- Ba2PbF6 (100) surface (Immm), 8.6 Å film: r2SCAN EA 0.4 eV
- NiBi2F8, Sn substituting for Bi in a sheet, 1 in 6: PBEsol (remark: not the ground state; doubtful) EA 6.2 eV
- InAlBP3 (100) surface (Pmn21), 11.1 Å film: HISS EA 4.0 eV
- In2S2Se, sheet: PBEsol EA 5.9 eV
- ordered Hf0.75Ti0.25SSe, sheet: r2SCAN+D3(BJ) EA 5.4 eV
- Mg2CuAs2O8 (P-1), (001) surface, 18.6 Å film: HSE06 EA 4.7 eV
- MgCd2Cl6 (C2/m), sheet, 1 layer: HSEsol EA 3.4 eV
- PbFAt (P4/nmm), sheet, 2 layers: rev-vdW-DF2 EA 4.4 eV
- Rb2HOCl (010) surface (P21/m), 4.4 Å film: LDA EA 1.0 eV
- InAlSe3, neutral Se vacancy (next to 1 Al) in a sheet, 45-atom cell: LDA (remark: doubtful) EA 4.9 eV
- NiO2, point defect S_O in a sheet, 1 in 24: r2SCAN (remark: doubtful) EA 6.6 eV
- Al2B4N5P (R3), sheet, 1 layer: r2SCAN+D3(BJ) (remark: doubtful) EA 3.5 eV
- SrZnAsF, (100) film, about 8 Å thick, with P for the outermost As: HSEsol EA 2.2 eV
- Na2H6PtO6 (P-3), sheet, 1 layer: TASK EA 1.0 eV
- CuInS2 (010) surface (Pna21), 3.9 Å film: HSE06 EA 3.6 eV [lab value: CuInS2 (chalcopyrite, I-42d): electron affinity = 4.04 eV]
- CsInBr3 (10-10) surface (R-3), 7.0 Å film: LDA EA 3.8 eV
- ordered W0.5Mo0.5STe (P2/m), sheet, 1 layer: r2SCAN+D3(BJ) (remark: doubtful) EA 3.3 eV
- orthorhombic CaTiO3 (001) surface, 8.0 Å film: r2SCAN EA 3.7 eV
- HfS2Br2, sheet: r2SCAN EA 4.2 eV
- Ca2ZnO3 (110) surface (Cmc21), 11.2 Å film: PBEsol (remark: doubtful: the cells may differ in a second way, such as a distortion that only some of them made, so their differences needn't come from the stated change) EA 1.6 eV
- CuAlSe2 (11-20) surface (R3m), 11.9 Å film: r2SCAN+rVV10 EA 4.2 eV
- MgPb2Sn2Se5 (010) surface (Imm2), 12.0 Å film: HSE06 EA 3.3 eV
- Ga2AlB2As5 (010) surface (Cm), 7.4 Å film: r2SCAN EA 4.2 eV
- Rb2TlBr3 (Immm), (001) surface, 14.3 Å film: r2SCAN EA 1.0 eV
- thortveitite-type Sc2Ge2O7 (110) surface, 5.1 Å film: HSEsol EA 2.8 eV
- AsO2, point defect Br_O (site 1 of 3) in a sheet, 1 in 16: HSE06 (remark: doubtful) EA 5.5 eV
- Ba2Zr3O8 (110) surface (C2/m), 17.2 Å film: HSE06 EA 1.0 eV
- LiYS2 (001) surface (I41/amd), 11.0 Å film: PBEsol EA 3.3 eV
- Cd3S2Te (10-10) surface (P63mc), 7.4 Å film: HISS EA 3.8 eV
- CsK2AsO4 (I-42m), (100) surface, 6.4 Å film: HSE06 EA 0.9 eV
- Ag2Se (010) surface (Pnma), 4.8 Å film: r2SCAN+D3(BJ)-ATM EA 3.6 eV
- orthorhombic CaZrO3 (Pnma), (001) surface, 11.1 Å film: r2SCAN+rVV10 EA 1.8 eV